Calculations on a HfIr2In(100) slab (I4/mmm) (t_film = 4.3 Å) with r2SCAN meta-GGA yield a mean distance to the nearest neighbour of 2.634 Å, a distance between the film's outermost nuclei of 2.991 Å and a shortest distance between two atoms of 2.569 Å.
Calculations on a ScSnTe(001) slab (P4/nmm) (t_film = 8.8 Å) with r²SCAN+SOC yield a surface energy of 0.4 J/m².
Calculations on a NbAu(100) slab (Cmme) (t_film = 5.4 Å) with HSEsol+SOC yield a density of states within about 0.2 eV of the Fermi level of 0.540 states/eV per atom.
Calculations on Ni substituting for Al in FeAlSi (I4mm) (1 in 9) with PBEsol+DMFT yield a largest lasting moment of a d shell in the paramagnet of 0.676 μB and a largest instantaneous moment of a d shell of 1.693 μB.
With TASK, we obtain for the (001) surface of NaGaAs (C2/m) (7.1 Å film) a computed band gap of 1.3 eV.
Calculations on Ba2MnAs2O8 (P-1) with HSE06 hybrid DFT yield a computed widest gap near the Fermi level of 3.622 eV, a computed gap between filled and empty levels of 3.622 eV and a largest spin moment on one atom of 4.356 μB.
Calculations on ZrSSe (P2/m) with HSE06+D3 yield a computed smallest direct gap of 1.412 eV.
With HSE06 hybrid DFT, we obtain for BeZn4S5 (R3m) a computed smallest direct gap of 3.626 eV and a hole mass (harmonic mean over directions) of 0.450 m_e.
With GAM, we obtain for a V3Mn2Co(110) slab (P4/mmm) (t_film = 8.1 Å) (remark: doubtful) a density of states within about 0.2 eV of the Fermi level of 1.168 states/eV per atom, a spin polarisation near the Fermi level of -14.35 % and a largest spin moment on one atom of 2.446 μB.
With PET-OMat-S (machine-learned potential), we obtain for the (11-20) surface of Pb3Sn2Se2Te3 (R3m) (4.4 Å film) a surface energy of 0.2 J/m².
Calculations on the (11-20) surface of SrHOCl (P63mc) (8.2 Å film) with HSE06 hybrid DFT yield a distance between the film's outermost nuclei of 6.733 Å and a shortest distance between two atoms of 0.958 Å.
With DFT (PBEsol), we obtain for a Sr3CaS4(110) slab (P4/mmm) (t_film = 11.8 Å) an electron affinity of 2.3 eV.
With r²SCAN+rVV10, we obtain for a Zr2CoSi(010) slab (Pmc21) (t_film = 5.3 Å) a work function of 4.4 eV.
Calculations on CsAuZnTe2 (Cmme) with HSE06 hybrid DFT yield a computed widest gap near the Fermi level of 2.200 eV and a computed gap between filled and empty levels of 2.200 eV.
With r2SCAN meta-GGA, we obtain for HfNiP (Pnma) a density of states within about 0.4 eV of the Fermi level of 0.467 states/eV per atom.
With DFT-LDA, we obtain for CaMgC3 (Pmn21) a hole mass (harmonic mean over directions) of 1.545 m_e, a shear modulus (Hill average) of 27.98 GPa, a Young's modulus (Hill average) of 75.11 GPa, a highest zone-centre vibration of the computed cell of 1797 cm⁻¹, a Poisson's ratio (Hill average) of 0.342 and a longitudinal speed of sound in a polycrystal of 7.009 km/s.